## MgAg (C2/m)
GGA-PBE results
remark: doubtful: the cell and its end members may not have kept one structure
mixing energy relative to Mg and Ag in the P63/mmc structure: -207.9 meV/atom